Simulation summary

RuW₂HfO₈(010) slab (space group No. 35), 3.4 Å film
functional: r2SCAN meta-GGA
nearest-neighbor distance averaged over all atoms: 1.910 Å
height difference between the highest and lowest nuclei in the film: 2.600 Å
shortest interatomic distance: 1.869 Å

vanadium monoxide (VO) (space group No. 166), (112̄0) surface, 6.6 Å film
functional: r2SCAN meta-GGA
nearest-neighbor distance averaged over all atoms: 2.080 Å
height difference between the highest and lowest nuclei in the film: 6.350 Å
shortest interatomic distance: 2.039 Å

Sr3Ir2Ga4 (space group C2/m), (010) surface, 4.5 Å film
functional: DFT (PBEsol)
nearest-neighbor distance averaged over all atoms: 2.630 Å
height difference between the highest and lowest nuclei in the film: 2.767 Å
shortest interatomic distance: 2.358 Å

Zn₄Rh₅Si(110) slab (space group No. 123), 4.2 Å film
functional: r2SCAN meta-GGA
nearest-neighbor distance averaged over all atoms: 2.509 Å
height difference between the highest and lowest nuclei in the film: 2.424 Å
shortest interatomic distance: 2.392 Å

cesium uranate (Cs₂UO₄) (space group No. 139), (100) surface, 10.9 Å film
functional: HSE06 hybrid DFT
nearest-neighbor distance averaged over all atoms: 2.311 Å
height difference between the highest and lowest nuclei in the film: 8.935 Å
shortest interatomic distance: 1.843 Å

Ti₂HfSe(010) slab (space group No. 63), 14.6 Å film
functional: r2SCAN meta-GGA
nearest-neighbor distance averaged over all atoms: 2.621 Å
height difference between the highest and lowest nuclei in the film: 13.44 Å
shortest interatomic distance: 2.564 Å

V₃SrO₈(110) slab (space group No. 12), 4.7 Å film
functional: r2SCAN meta-GGA
nearest-neighbor distance averaged over all atoms: 1.782 Å
height difference between the highest and lowest nuclei in the film: 3.052 Å
shortest interatomic distance: 1.634 Å

Ti4Ga5Sn (space group P4/m), (110) surface, 4.5 Å film
functional: r2SCAN meta-GGA
nearest-neighbor distance averaged over all atoms: 2.642 Å
height difference between the highest and lowest nuclei in the film: 3.315 Å
shortest interatomic distance: 2.590 Å

CrCu₂S₄ (space group No. 121), 2D sheet, 3 layers
functional: r2SCAN+rVV10
nearest-neighbor distance averaged over all atoms: 2.160 Å
thickness d from the bottommost to the topmost atom: 12.54 Å
avg. interlayer spacing: 4.992 Å

lanthanum lutetium oxide (LaLuO₃) (space group No. 194), (112̄0) surface, 3.8 Å film
functional: HSE06 hybrid DFT
nearest-neighbor distance averaged over all atoms: 2.148 Å
height difference between the highest and lowest nuclei in the film: 2.213 Å
shortest interatomic distance: 2.045 Å

Al₃CuPd₂La₃(101̄0) slab (space group No. 189), 18.8 Å film
functional: r2SCAN meta-GGA
nearest-neighbor distance averaged over all atoms: 2.805 Å
height difference between the highest and lowest nuclei in the film: 17.79 Å
shortest interatomic distance: 2.621 Å

IrFe₅(010) slab (space group No. 65), 17.3 Å film
functional: r2SCAN meta-GGA
nearest-neighbor distance averaged over all atoms: 2.491 Å
height difference between the highest and lowest nuclei in the film: 16.01 Å
shortest interatomic distance: 2.475 Å

scheelite-type CsTcO4 (space group I41/a), (001) surface, 3.5 Å film
functional: r2SCAN meta-GGA
nearest-neighbor distance averaged over all atoms: 1.929 Å
height difference between the highest and lowest nuclei in the film: 1.958 Å
shortest interatomic distance: 1.711 Å

YScN2 (space group C2/m), (010) surface, 5.0 Å film
functional: r2SCAN meta-GGA
nearest-neighbor distance averaged over all atoms: 2.224 Å
height difference between the highest and lowest nuclei in the film: 3.333 Å
shortest interatomic distance: 2.156 Å

RhAgRb₂Cl₆(110) slab (space group No. 225), 14.0 Å film
functional: r2SCAN meta-GGA
nearest-neighbor distance averaged over all atoms: 2.603 Å
height difference between the highest and lowest nuclei in the film: 13.93 Å
shortest interatomic distance: 2.310 Å

YKFr₂Br₆(110) slab (space group No. 225), 12.4 Å film
functional: HSE06 hybrid DFT
nearest-neighbor distance averaged over all atoms: 3.041 Å
height difference between the highest and lowest nuclei in the film: 11.89 Å
shortest interatomic distance: 2.710 Å

V₂Al₂O₇(001) slab (space group No. 15), 9.7 Å film
functional: r2SCAN meta-GGA
nearest-neighbor distance averaged over all atoms: 1.783 Å
height difference between the highest and lowest nuclei in the film: 8.252 Å
shortest interatomic distance: 1.732 Å

Ir₅Cr(110) slab (space group No. 38), 3.4 Å film
functional: DFT (PBEsol)
nearest-neighbor distance averaged over all atoms: 2.485 Å
height difference between the highest and lowest nuclei in the film: 2.147 Å
shortest interatomic distance: 2.306 Å

Nb6Mn7 (space group R-3m), (10-11) surface, 12.4 Å film
functional: DFT (PBEsol)
nearest-neighbor distance averaged over all atoms: 2.503 Å
height difference between the highest and lowest nuclei in the film: 11.76 Å
shortest interatomic distance: 2.295 Å

Sn₂AuNi₂Sb₂(0001) slab (space group No. 166), 8.8 Å film
functional: r2SCAN meta-GGA
nearest-neighbor distance averaged over all atoms: 2.660 Å
height difference between the highest and lowest nuclei in the film: 7.072 Å
shortest interatomic distance: 2.637 Å

La2Ag2O5 (space group C2/m), (100) surface, 12.3 Å film
functional: r2SCAN meta-GGA
nearest-neighbor distance averaged over all atoms: 2.151 Å
height difference between the highest and lowest nuclei in the film: 10.59 Å
shortest interatomic distance: 2.058 Å

Al₃Ag(100) slab (space group No. 129), 12.9 Å film
functional: r2SCAN meta-GGA
nearest-neighbor distance averaged over all atoms: 2.763 Å
height difference between the highest and lowest nuclei in the film: 11.35 Å
shortest interatomic distance: 2.706 Å

Cu₂Y₂O₅(010) slab (space group No. 12), 3.9 Å film
functional: r2SCAN meta-GGA
nearest-neighbor distance averaged over all atoms: 1.936 Å
height difference between the highest and lowest nuclei in the film: 2.120 Å
shortest interatomic distance: 1.835 Å

roterbärite (BiPdCuSe₃), (001) surface, 13.3 Å film
functional: HSE06 hybrid DFT
nearest-neighbor distance averaged over all atoms: 2.453 Å
height difference between the highest and lowest nuclei in the film: 11.42 Å
shortest interatomic distance: 2.335 Å

RbCuC2 (space group P4/mmm), (110) surface, 9.5 Å film
functional: HSE06 hybrid DFT
nearest-neighbor distance averaged over all atoms: 1.893 Å
height difference between the highest and lowest nuclei in the film: 6.431 Å
shortest interatomic distance: 1.242 Å

CaAg2GeF8 (space group Cmmm), (010) surface, 3.8 Å film
functional: HSE06 hybrid DFT
nearest-neighbor distance averaged over all atoms: 1.986 Å
height difference between the highest and lowest nuclei in the film: 2.454 Å
shortest interatomic distance: 1.802 Å

CoRh(001) slab (space group No. 12), 4.3 Å film
functional: DFT (PBEsol)
nearest-neighbor distance averaged over all atoms: 2.478 Å
height difference between the highest and lowest nuclei in the film: 2.963 Å
shortest interatomic distance: 2.478 Å

Ag₄SiSe₄(010) slab (space group No. 8), 8.8 Å film
functional: r2SCAN meta-GGA
nearest-neighbor distance averaged over all atoms: 2.434 Å
height difference between the highest and lowest nuclei in the film: 8.410 Å
shortest interatomic distance: 2.241 Å

CuAg₂Mg, (110)-oriented film, about 11 Å thick, with Au for the outermost Ag
functional: DFT (PBEsol)
nearest-neighbor distance averaged over all atoms: 2.684 Å
thickness d from the bottommost to the topmost atom: 9.244 Å
shortest interatomic distance between a substituted site and the remainder of the film: 2.664 Å

In2SeS (space group P2/m), (100) surface, 13.9 Å film
functional: DFT (PBEsol)
nearest-neighbor distance averaged over all atoms: 2.588 Å
height difference between the highest and lowest nuclei in the film: 12.53 Å
shortest interatomic distance: 2.456 Å

Ga₃Zr₅(101) slab (space group No. 140), 9.5 Å film
functional: r2SCAN meta-GGA
nearest-neighbor distance averaged over all atoms: 2.794 Å
height difference between the highest and lowest nuclei in the film: 8.253 Å
shortest interatomic distance: 2.701 Å

tin dioxide (SnO₂) (space group No. 227), (001) surface, 6.7 Å film
functional: r2SCAN meta-GGA
nearest-neighbor distance averaged over all atoms: 2.064 Å
height difference between the highest and lowest nuclei in the film: 4.872 Å
shortest interatomic distance: 2.012 Å